{"compound": "amorphous In-Ga-Zn-O (In:Ga:Zn = 3:2:1)", "system": "O atom (neighbours Ga at 1.90 Å (which has 4 O), In at 2.28 Å (5 O), In at 2.34 Å (6 O), In at 2.35 Å (5 O); 2.48 Å from the defect) at an O vacancy (charge 0; the missing O was bonded to 4 In; nearest metals In at 1.7 Å, In at 2.1 Å, In at 2.1 Å, In at 2.3 Å and Ga at 3.3 Å), broadened by 1 eV, energy scale aligned to the experimental peak of ZnO", "method": "r²SCAN with half a core hole", "remark": "not checked against measurements; a learned potential made the glass", "X-ray absorption cross-section σ at O K-edge peak 1 of 2 [Mb]": 0.89, "O K-edge XAS intensity at the top of peak 2 of 2 (as a cross section) [Mb]": 1.25}
{"compound": "CH3OH adsorbed on Ru(0001) precovered with 0.6 cymene per nm²", "system": "1.59 nm² cell, cymene: p-cymene", "method": "rev-vdW-DF2", "remark": "this method missed its lab check on clean surfaces", "adsorbate binding energy (negative = attractive) [eV]": -0.68}
{"compound": "amorphous In-Ga-Zn oxide (In:Ga:Zn = 10:1:1)", "system": "In atom (bonded to 5 O; to 6 O without the defect; 2.47 Å from the defect) at an O vacancy (charge +2; the missing O was bonded to 2 In and 1 Zn; nearest metals Zn at 1.7 Å, In at 2.5 Å, In at 2.6 Å, In at 3.4 Å and In at 3.5 Å)", "method": "r2SCAN meta-GGA", "remark": "such values missed their lab check, which had only other elements; a learned potential made the glass", "¹¹⁵In C_Q [MHz]": 168, "quadrupole asymmetry parameter η": 0.53}
{"compound": "amorphous SiO2 with 4.1 OH per nm²", "system": "C atom (in a molecule with no bond to the surface; bonded to 3 H and C) of intact adsorbed HNEtMe, coverage 0.69 per nm²", "method": "r²SCAN ΔSCF on r²SCAN+rVV10 geometries", "remark": "its lab check passed, but had no case like this; one small patch, and a learned potential made the glass; the surface is metastable, as it has a lower form; at best metastable, as a reacted form is lower", "BE(C 1s) relative to E_vac of the surface prior to adsorption (single-line experimental calibration) [eV]": 290.13}
{"compound": "monoclinic HfO2", "space_group": "P21/c", "system": "Al on Hf's site next to Al on Hf's site, charge -1, spin 1/2, about C1 symmetry, nucleus: Hf with 7 O at 2.03 to 2.32 Å, 4.81 Å from the atom with the most spin", "method": "HSE06 hybrid DFT", "remark": "this charge is never the stable one", "N↑ − N↓ in the atom's Voronoi cell [electrons]": 0.000}
{"compound": "amorphous InGaZnO4", "system": "O atom (of a hydroxyl; neighbours In at 2.10 Å (which has 6 O), In at 2.14 Å (5 O); H at 0.995 Å; 1.0 Å from the defect) at interstitial H (charge +1; as a hydroxyl; nearest metals Zn at 2.6 Å, In at 2.6 Å, Ga at 2.6 Å, In at 2.7 Å and Zn at 2.8 Å), 1 eV broadening, energy scale calibrated to ZnO's measured peak", "method": "r²SCAN with half a core hole", "remark": "not checked against measurements; a learned potential made the glass; includes a lasting rearrangement of the glass", "X-ray absorption cross-section σ at O K-edge peak 1 of 2 [Mb]": 0.55, "O K-edge XAS intensity at the top of peak 2 of 2 (as a cross section) [Mb]": 1.41}
{"compound": "otherwise clean AlN(10-10)", "system": "reaction Zn(C2H5)2(g) + NH2* → NH(ZnC2H5)* + C2H6(g) (exchange with a surface group; the two bonds swap partners) at a surface Al atom, a neighbouring N bears H, 1.23 nm² cell", "method": "r²SCAN+rVV10", "remark": "its k-points omit Γ, so the gap may be too wide", "top of the slab's occupied states referenced to vacuum before the step [eV]": -5.49, "lowest unoccupied energy level of the starting slab with respect to vacuum [eV]": -2.34, "slab HOMO energy vs. vacuum after reaction (any gas-phase product removed) [eV]": -5.12, "energy of the slab's lowest unoccupied state relative to the vacuum level after reaction and removal of any gas-phase product [eV]": -2.36}
{"compound": "the reaction Rh(hfac)(CO)2* → Rh(CF3C(O)CC(CF3)O)(CO)2* + H* on Rh(211) precovered with 5.6 CH3 per nm²", "system": "1.78 nm² cell, hfac: hexafluoroacetylacetonate", "method": "harmonic transition-state theory on RPBE//rev-vdW-DF2", "remark": "may be too fast, as any rise to the separated fragments isn't counted; the reactant is unbound in this method, so this means little", "log10 of the forward rate coefficient in s⁻¹ at 200 °C": -3.2, "log10 of the forward rate coefficient in s⁻¹ at 300 °C": -0.5, "log10 of the forward rate coefficient in s⁻¹ at 400 °C": 1.4}
{"compound": "S migration along the Σ9 (114)[1-10] symmetric tilt GB of bcc Mo", "method": "GGA-PBEsol", "remark": "the same calculation in r2SCAN missed its lab check; may depend on the cell's width", "sulfur interstitial or interstitialcy migration barrier in the [22-1] direction [eV]": 3.06}
{"compound": "Pd2Al3", "space_group": "P-3m1, No. 164", "system": "freestanding (10-10) thin film (t = 3 nm), 25 atomic layers thick, Al-terminated top and bottom, current in the [1-210] direction at 300 K", "method": "r2SCAN meta-GGA", "remark": "not checked against measurements", "ballistic conductance per unit width at E − E_F = -0.2 eV [G₀/nm]": 19.3, "ballistic conductance per unit width at E − E_F = -0.1 eV [G₀/nm]": 19.0, "ballistic conductance per unit width at E − E_F = +0.1 eV [G₀/nm]": 18.1, "ballistic conductance per unit width at E − E_F = +0.2 eV [G₀/nm]": 19.3}
{"compound": "beta-gallium(III) oxide", "system": "Sr-for-Ga substitution (Sr_Ga), charge +1, spin 1, on the Ga site with 6 O at a mean 2.00 Å, about Cs symmetry, nucleus: Ga with 6 O at 1.93 to 2.08 Å, 4.11 Å from the atom with the most spin, mean of 2 alike", "method": "r²SCAN on HSE06 geometries", "remark": "a lower, rearranged state exists", "⁶⁹Ga quadrupole coupling constant [MHz]": 18.1, "N↑ − N↓ in the atom's Voronoi cell [electrons]": 0.001}
{"compound": "hydroxylated (0001) surface of α-Al2O3 at a bridging OH coverage of 15.3 nm⁻²", "system": "band of the antisymmetric C-H stretch of CH2 bonded to C and Zn (mixed with the antisymmetric C-H stretch of CH3 bonded to C; one mode per cell) at the reacting site after the step O-SiMe3* + ZnEt2 → O-ZnEt* + SiMe3Et (earlier: SiMe3(NMe2) binds at O-H and loses NMe2 as HNMe2), slab model with a cell area of 1.4 nm²", "method": "rev-vdW-DF2", "remark": "the product may have lower forms", "⟨d⟩ of the stretching bonds [Å]": 1.104}
{"compound": "bare cubic TaN(100), distorted", "system": "Cl atom (bonded to Ta of the surface; one of 3 alike) of reacted SnCl4 (split into Cl2Sn (on Ta) and 2 × Cl (on Ta)), coverage 0.65 per nm²", "method": "r²SCAN+rVV10", "remark": "the thin slab distorts; the surface is metastable, as it has a lower form; other products may be lower", "d(Cl–Ta_surf) [Å]": 2.43, "vertical distance above the highest heavy atom of the adsorbate-free surface [Å]": 1.9}
{"compound": "MeOH adsorbed on GaN(10-10), with one F on each top Ga and one H on each top N", "system": "undissociated, 1.01 molecules/nm²", "method": "r²SCAN+rVV10", "surface distortion energy [eV]": 0.09, "adsorbate preparation energy [eV]": 0.01, "interaction energy between the distorted adsorbate and distorted surface [eV]": -0.94, "non-local van der Waals contribution to the adsorption energy [eV]": -0.17, "ΔZPE_ads [eV]": 0.05, "largest harmonic wavenumber of the adsorbed species [1/cm]": 3731}
{"compound": "ligand redistribution Pt(CH3)2(CO)2(g) + GeH4(g) → PtH(CH3)(CO)2(g) + GeH3CH3(g)", "method": "PBE0-D3(BJ)//ωB97X-D3(BJ)", "remark": "not checked against measurements", "enthalpy change from reactants to products at 298 K [kJ mol⁻¹]": -29.3}
{"compound": "cubic SiC (3C, F-43m) with 3.12% of the carbon atoms replaced by selenium (1.5×10²¹ cm⁻³)", "system": "periodic dopants in charge state q = 0, undoped lattice parameters from r2SCAN", "method": "r2SCAN meta-GGA", "remark": "not checked against measurements", "average linear lattice strain if the cell were allowed to relax [%]": 0.674, "linear lattice dilation per unit dopant density [Å^3]": 4.46, "computed strain-only band gap change ΔE_g on doping [eV]": 0.013}
{"compound": "cubic yttria", "space_group": "Ia-3, No. 206", "system": "Fe-for-Y substitution (Fe_Y), Y site, CN = 6 (O), d_avg = 2.28 Å, M = 4 μB (q = -1), 3 μB (q = -2), metastable at q = -1", "method": "HISS", "remark": "this method missed its lab check", "trap level E_t − E_v (−/2−) [eV]": 5.95, "trap depth E_c − E_t (−/2−) [eV]": 0.47}
{"compound": "OH-terminated amorphous Ta2O5 (4.7 OH nm⁻²)", "system": "Cl atom (bonded to Ta of the surface; accepting an H bond from O) of reacted HCl (split into Cl (on Ta) and H (on O)), surface concentration Γ = 0.79 nm⁻²", "method": "r²SCAN ΔSCF on r²SCAN+rVV10 geometries", "remark": "its lab check passed, but had no case like this; one small patch, and a learned potential made the glass; the surface is metastable, as it has a lower form; other products may be lower", "BE(Cl 2p3/2) relative to E_vac of the surface prior to adsorption (single-line experimental calibration) [eV]": 202.88}
{"compound": "c-indium(III) oxide", "system": "F interstitial (F_i), charge -1, C3 symmetry, local vibrational mode: the highest of 2, mostly of atoms other than the defect's F, 2-fold degenerate", "method": "r2SCAN meta-GGA", "remark": "its lab check passed, but had no case like this; may lie within the host's longitudinal optical band", "harmonic wavenumber [1/cm]": 653, "vibrational wavenumber in the harmonic approximation using a cell with 80 sites and a single k point [1/cm]": 671}
{"compound": "CF2 on 1 ML H-capped Ge(110) (one H atop each top Ge)", "system": "coverage 0.74 per nm², reacted: CHF2 (with H from the surface, on Ge)", "method": "rev-vdW-DF2//r²SCAN+rVV10", "remark": "not checked against measurements; other products may be lower", "reactive adsorption energy relative to the gas-phase molecule (negative = exothermic) [eV]": -2.52}
{"compound": "baddeleyite (zirconium dioxide)", "system": "Ti-for-Zr substitution adjacent to an O vacancy (Ti_Zr–V_O), most stable configuration of each charge state", "method": "DD-r²SCAN", "remark": "the supercell may bias an open shell's anisotropy; not checked against measurements", "P_min (q = 0), lowest principal value of the elastic dipole tensor P_ij (P > 0 for expansion) [eV]": -8.4, "intermediate principal elastic dipole component, charge 0 (sign convention: positive = expansive) [eV]": -4.8, "largest principal value of the elastic dipole tensor in charge state 0 (positive for lattice expansion) [eV]": -3.1}
{"compound": "CoSi2", "space_group": "Fm-3m", "system": "Pt on Co's site near Co on Si's site", "method": "r2SCAN meta-GGA", "relaxation volume in a 192-site supercell [Å^3]": 9.6, "separation between the defect atom and its nearest Si neighbour [Å]": 2.42, "Bader charge of the Pt defect atom [e]": -2.26}
{"compound": "polar orthorhombic (Pca21) HfO2 with Ba on 6.25% of the cation sites and Ta on 12.5% of the cation sites", "system": "stress-free, one quasi-random Hf26Ta4Ba2O64 cell, lowest unconstrained path found for polarization reversal in 32 formula units", "method": "GGA-PBEsol", "remark": "not checked against measurements", "activation barrier for ferroelectric switching [meV per formula unit]": 20.9}
{"compound": "bare MgO(100)", "system": "ordered monolayer of the thiol C4H10S (R-SH → RS* + H*, R = butyl, H* on a surface anion), 3.79 molecules per nm², 1 per cell", "method": "rev-vdW-DF2", "remark": "not checked against measurements; protons moved, so the layer isn't quite the equation's product", "reaction energy per molecule relative to the uncoated surface and gas-phase molecules (negative = favorable) [eV]": -0.73, "area-normalized reaction energy with respect to the uncoated substrate and the vapor (negative values favorable) [eV/nm²]": -2.7}
{"compound": "titanium aluminide", "space_group": "P4/mmm, No. 123", "system": "free-standing [100] nanowire (d = 0.56 nm), 4-atom-cell indexing, 6-atom axial period of stoichiometry Al3Ti3", "method": "r2SCAN meta-GGA", "remark": "magnetic here, unlike the bulk, perhaps spuriously; functionals differ widely on its moments; another spin state competes", "largest atomic moment, m_max [μB]": 1.24, "minimum local magnetic moment (negative if antiparallel to the largest) [μB]": -0.09, "signed sum of atomic magnetic moments in the 6-atom cell [μB]": 2.51}
{"compound": "elementary step Ru(CH3C(CH)C(CH2)CH3)* ⟶ Ru* + CH3C(CH)C(CH2)CH3* on Al/Ru-terminated RuAl(110)", "method": "rev-vdW-DF2", "remark": "this method missed its lab check", "transition-state energy relative to the adsorbed reactant [eV]": 0.83}
{"compound": "ligand redistribution MoCl4(g) + Al(C2H5)3(g) → Mo(C2H5)Cl3(g) + Al(C2H5)2Cl(g)", "method": "ωB97M-V//ωB97X-D3(BJ)", "remark": "not checked against measurements", "enthalpy change from reactants to products at 298 K [kJ mol⁻¹]": -82.6, "ΔG_rxn (100 °C, 1 bar) [kJ mol⁻¹]": -89.8, "ΔG_rxn (200 °C, 1 bar) [kJ mol⁻¹]": -92.0, "ΔG_rxn (300 °C, 1 bar) [kJ mol⁻¹]": -94.2, "ΔG_rxn (400 °C, 1 bar) [kJ mol⁻¹]": -96.6}
{"compound": "amorphous In-Ga-Zn oxide (In:Ga:Zn = 4:2:3)", "system": "In atom (neighbours O at 2.09, 2.19, 2.20 and 2.30 Å; H at 1.76 Å; nearest metal Ga at 3.18 Å; 1.76 Å from the defect) at an O vacancy holding one H (charge -1; as H on metal; the missing O was bonded to 1 In, 1 Ga and 2 Zn; nearest metals Ga at 1.7 Å, Zn at 1.9 Å, Zn at 1.9 Å, In at 2.6 Å and Ga at 3.2 Å)", "method": "r2SCAN meta-GGA", "remark": "not checked against measurements; a learned potential made the glass; metals trap two of the electrons, and in HSE06 such forms are almost never as stable as charge +1; without the cell's charged background, about 0.2 eV higher per unit of positive charge; with the core hole its sign may differ", "In 1s binding energy shift in the initial-state approximation, relative to the In mean in the pristine film [eV]": 0.25, "initial-state indium 1s core-electron binding energy minus that of the same atom without the defect [eV]": -0.38}
{"compound": "zirconium diboride", "space_group": "P6/mmm, No. 191", "system": "Cl at a vacancy trap on the Zr sublattice, Cl coordinated by 4 B and 2 Zr", "method": "PBEsol on rescaled r²SCAN geometries", "remark": "not checked against measurements", "binding energy of interstitial chlorine to the vacancy excluding ZPE (positive for attraction) [eV]": 7.56, "zero-point-corrected vacancy binding energy E_bind of interstitial Cl (ZPE from r2SCAN, positive when binding is favorable) [eV]": 7.60}
{"compound": "a shorted capacitor of polar (Pca21) ZrO2 (001) between Mo(110) electrodes", "system": "8 cation planes thick, bcc Mo strained to fit the film, abrupt single-domain model, polarization counted from cubic fluorite, with 1/2 O added for each outermost cation at its top interface, polarized toward the top interface, at the interface that the polarization points away from", "method": "r²SCAN+rVV10", "remark": "not checked against measurements", "number of contacts per unit area between film O and electrode Mo atoms [per nm²]": 18.8, "shortest O(film)–Mo(electrode) distance [Å]": 2.06, "avg. contact length, film O to electrode Mo [Å]": 2.18, "number of contacts per unit area between film Zr and electrode Mo atoms [per nm²]": 26.3, "shortest Zr(film)–Mo(electrode) distance [Å]": 2.94, "avg. contact length, film Zr to electrode Mo [Å]": 3.41}
{"compound": "pentatitanium trisilicide", "space_group": "P6_3/mcm, No. 193", "system": "Ir diffusion by exchange with a vacancy, substitutional on the Ti site, paired with V_Ti", "method": "optB86b-vdW on r²SCAN geometries", "remark": "not checked against measurements; activation energies built on it missed their lab check", "migration energy along [001] [eV]": 2.97, "upper bound on the 3D migration barrier [eV]": 3.32, "energy of the highest solute–vacancy exchange transition state above the lowest-energy solute–vacancy pair [eV]": 2.52}
{"compound": "tungstenite (tungsten disulphide)", "space_group": "P6_3/mmc, No. 194", "system": "Mo-for-W substitution adjacent to a S vacancy (Mo_W–V_S), 2H polytype, at the measured lattice, charge 0, atom: W with 5 S at 2.36 to 2.40 Å and 1 Mo at 3.03 Å, 2.4 Å from the defect", "method": "PBEsol ΔSCF on r²SCAN geometries", "remark": "such values missed their lab check, which had only other elements", "W 4f core-electron binding energy shift (ΔCEBE) relative to the pristine lattice [eV]": -0.09}